## C12H10Cu3I3N6 (P-1)
HSE06 results
calculated smallest valence-to-conduction band separation at the same k-point: 2.71 eV
calculated Eg (with SOC): 2.57 eV
calculated smallest direct gap including spin–orbit coupling (SOC): 2.65 eV

## C16H9N3O2S2 (P21)
r2SCAN+rVV10 results
energy above the convex hull: 367 meV atom⁻¹
E_coh per atom: 5.27 eV/atom
ρ_calc: 1.59 g/cm³

## Li2ReH9 (Cm, monoclinic)
r²SCAN results
mean atoms-in-molecules (AIM) basin volume for Li: 3.9 Å3
mean atoms-in-molecules (AIM) basin volume for Re: 13.5 Å3
mean atoms-in-molecules (AIM) basin volume for H: 8.5 Å3

## V2PdPt5 (Pbam, orthorhombic)
r²SCAN results
absolute value of the spin moment μS at the V site (SOC included): 1.66 Bohr magnetons
total spin magnetization with SOC: 2.81 μB per formula unit

## Ca3GeCl8 (R-3m, rhombohedral)
r2SCAN+rVV10 results
number of 4s electrons per germanium atom in filled states: 2.0
centroid of the occupied Ge 4s PDOS (E_VBM = 0): -5.51 eV
number of 4p electrons per germanium atom in filled states: 1.5
number of 3p electrons per chlorine atom in filled states: 5.6
centroid of the occupied Cl 3p PDOS (E_VBM = 0): -2.27 eV

## Hf3Te2 (I4/mmm, tetragonal)
r2SCAN+rVV10 results
hafnium 5d density of states at the Fermi energy per eV per hafnium atom: 0.55
tellurium 5s density of states at the Fermi energy per eV per tellurium atom: 0.015
tellurium 5p density of states at the Fermi energy per eV per tellurium atom: 0.062

## Ti4CuO2 (Cmcm, orthorhombic)
r²SCAN results
R at λ = 450 nm: 53 %
R at λ = 550 nm: 55 %
R at λ = 633 nm: 54 %
R at λ = 650 nm: 55 %

## UIrSi (Pnma, orthorhombic)
r²SCAN results
second-order elastic constant C11: 200 GPa
second-order elastic constant C12: 100 GPa
second-order elastic constant C13: 125 GPa
second-order elastic constant C22: 268 GPa
second-order elastic constant C23: 156 GPa
second-order elastic constant C33: 255 GPa

## BaPd3In5 (Cmcm)
r²SCAN results
real part ε1 of the complex permittivity for 633 nm light: -8.1
imaginary part of the dielectric function at 633 nm: 11

## MoCrRhIr (Pmmm, orthorhombic)
r²SCAN results
site-resolved magnetic moment (Mo): -0.68 Bohr magnetons
site-resolved magnetic moment (Cr): 2.46 Bohr magnetons
site-resolved magnetic moment (Rh): -0.15 Bohr magnetons
site-resolved magnetic moment (Ir): -0.12 Bohr magnetons

## La3Ag7Si4 (C2/m, monoclinic)
r²SCAN results
400–700 nm absorption cross section per volume of a sphere in water in the small-particle limit: 17 μm²/μm³
700–1350 nm absorption cross section per volume of a sphere in water in the small-particle limit: 5.4 μm²/μm³

## Sr2ScBi2 (Ibam)
r2SCAN+rVV10 results
electron effective mass along c: 0.18 m0
electron effective mass me* along the b direction: 0.53 m0
electron effective mass along a: 1.1 m0